crystal	symmetry	system	method	remark	result
baddeleyite-type HfO2	-	sulfur-hydrogen pair (S_O–H_i), 3-fold Hf-coordinated O site, mean distance 2.08 Å, total magnetic moment 1 μB for q = 0 and 0 μB for q = -1	HSE06	one charge is never the lowest (negative U); the host also self-traps holes; such barriers missed their lab check, and real ones can be far lower	Marcus capture barrier (hole capture at charge -1) 0.16 eV
HfZrO4	Pc	interstitial O, net spin 0 μB at charge 0 and 1 μB at charge -1	HISS	a lower electronic state was found; one charge is never the lowest (negative U); the host also self-traps holes; from an extrapolated curve; such barriers missed their lab check, and real ones can be far lower	Marcus capture barrier (hole capture at charge -1) 0.01 eV
m-ZrO2	-	carbon replacing oxygen, 3-fold Zr-coordinated O site, mean distance 2.09 Å, total magnetic moment 0 μB for q = +4 and 1 μB for q = +3	r2SCAN	it has rearranged away from the named sites; such barriers missed their lab check, and real ones can be far lower	Marcus capture barrier (electron capture at charge +4) 0.34 eV
rutile TiO2	-	osmium replacing titanium, net spin moment: 3 μB for charge +1, 2 μB for charge 0	DD-r2SCAN	the carrier changes its orbital on the way; depends on the cell's size; such barriers missed their lab check, and real ones can be far lower	Marcus capture barrier (electron capture at charge +1) 0.01 eV
wurtzite ZnO	-	molybdenum replacing zinc, net spin moment: 0 μB for charge +4, 1 μB for charge +3	r2SCAN	an unsure charge correction; one charge would lose its carrier to a band; such barriers missed their lab check, and real ones can be far lower	Marcus capture barrier (electron capture at charge +4) 0.11 eV; classical capture barrier from the configuration-coordinate curves (hole capture at charge +3) 0.38 eV; Marcus capture barrier (hole capture at charge +3) 0.37 eV
4H-SiC	-	arsenic-boron pair (As_Si–B_C), on the quasi-cubic site of C and the quasi-cubic site of Si, net spin 1 μB at charge +1 and 0 μB at charge 0	DD-r2SCAN	the carrier changes its orbital on the way; such barriers missed their lab check, and real ones can be far lower	Marcus capture barrier (hole capture at charge 0) 0.01 eV
cubic Y2O3	Ia-3	Sb on Y's site, on the Y site with 6 O neighbours at a mean 2.28 Å, net spin 0 μB at charge -2 and 1 μB at charge -3	r2SCAN	it has rearranged away from the named sites; one charge is never the lowest (negative U); one vibration describes it poorly; one charge would lose its carrier to a band; the host also self-traps holes; from an extrapolated curve; such barriers missed their lab check, and real ones can be far lower	Marcus capture barrier (hole capture at charge -3) 1.12 eV
InGaZnO4	P2/m	zinc-vacancy pair (Zn_Ga–V_Ga), cation-ordered structure, total magnetic moment 3 μB for q = +1 and 2 μB for q = 0, metastable configuration at q = +1	HSE06	the same atoms are lower as another defect; the carrier changes its orbital on the way; such barriers missed their lab check, and real ones can be far lower	Marcus capture barrier (electron capture at charge +1) 1.02 eV; Marcus capture barrier (hole capture at charge 0) 0.04 eV